Simulation summary

At the r2SCAN + spin-orbit coupling + Boltzmann transport with a constant mean free path level, L12 NbRu3 (space group Pm-3m) (r2SCAN structure) (remark: the same calculation in r2SCAN missed its lab check) shows an initial slope dρ_H/dB of the ordinary Hall resistivity at 295 K (negative if electron-like) of 0.791 ×10⁻¹⁰ m³/C.

At the PBEsol level, N on O's site in β-Ga2O3 (space group C2/m) (threefold (two tetrahedral Ga neighbors) O site, neutral, 1 unpaired electron) shows an on-site force constant of N along the softest direction of 4.8 eV/Å², a middle eigenvalue of the on-site force-constant matrix of N of 23.7 eV/Å² and an on-site IFC of N (stiffest axis) of 24.4 eV/Å².

According to ωB97M-V//r2SCAN+rVV10, the reaction O-H* + AlMe2(OiPr) → O-AlMe2* + iPrOH (AlMe2(OiPr) = isopropoxodimethylaluminium) at a full inhibitor layer of acetylacetone (enol) (bound by Hacac + OH* → C5H7O2* + H2O; 3.6 per nm²), less one molecule per cell, on a-Al₂O₃ with a surface OH coverage of 7.2 per nm² (1.11 nm² of surface per supercell) (remark: not checked against measurements; one patch of a glass that a learned potential made; the slab has a lower form) has a reaction energy from the separated reactants to the separated products of -1.12 eV.

At the LAK + a Boltzmann-Landauer line model level, a polycrystalline C11b MoSi2 interconnect line with a 1 nm nonconducting liner (trench twice as deep as wide, 295 K, diffuse walls, grain length three times the conductor's width) (remark: not checked against measurements; some of the line model's inputs missed their lab checks; the grain boundaries' resistance may depend on the cell; the grain boundaries' resistance may not be converged) shows a resistance per length, 12 nm wide trench of 8520 Ω/μm.

According to RPBE ΔSCF on r2SCAN+rVV10 geometries, a C atom (in C14H17Ru; bonded to H, 2 C and Ru; one of 5 alike) of the adsorbed product of the step Ru(EtCp)2 → C14H17Ru* + H* (Ru(EtCp)2 dissociates at a C-H bond of an ethyl's CH3) on clean Ru(0001) (adsorbed at a surface density of 0.99 × 10¹⁴ per cm²) (remark: not checked against measurements; the product may have lower forms; the hole is probably overscreened in this small cell; a charge-transfer final state, so the main line may lie higher) has a C 1s BE shift from Ru(EtCp)2 vapor (reference atom: C bonded to H, 2 C and Ru, with heavy neighbors at 1.43, 1.43 and 2.18 Å), with the work function of the surface before adsorption added of 0.48 eV.

At the CCSD(T)//ωB97X-D3(BJ) level, gaseous Ca(allyl)2 (name: bis(allyl)calcium) (remark: not checked against measurements) shows a vertical ionization potential of 7.30 eV, an IP_ad of 6.80 eV, an AEA of 0.37 eV and an anion VDE of 0.67 eV.

At the HSE06//r2SCAN+rVV10 level, the reaction O(surface) + H2S(g) → S(surface) + H2O(g) on initially bare amorphous HfO2, after replacing 5.0 O per nm² by S (1.20 nm² cell) (remark: not checked against measurements; a rebuilt layer, which a real surface needn't reach; one patch of a glass that a learned potential made) shows an average reaction energy from zero to this coverage of 0.09 eV and an avg. reaction energy, initial coverage 2.5 nm⁻², final coverage as stated of 0.40 eV.

According to r2SCAN, a Si–C defect pair (Si_C–Cᵢ) in 4H-SiC (4H, q = 0, C site (4 × Si at 1.89 Å)) (remark: such values missed their lab check) has a C 1s binding energy shift relative to defect-free bulk in the initial-state approximation (single atom 0.9 Å from the defect centre) of -0.24 eV, a C 1s binding energy shift relative to defect-free bulk in the initial-state approximation (single atom 2.3 Å from the defect centre) of 0.01 eV, a C 1s binding energy shift relative to defect-free bulk in the initial-state approximation (single atom 2.7 Å from the defect centre) of -0.39 eV, a C 1s binding energy shift relative to defect-free bulk in the initial-state approximation (single atom 2.8 Å from the defect centre) of -0.27 eV, a C 1s binding energy shift relative to defect-free bulk in the initial-state approximation (single atom 3.0 Å from the defect centre) of 0.04 eV and a C 1s binding energy shift relative to defect-free bulk in the initial-state approximation (single atom 3.2 Å from the defect centre) of 0.02 eV.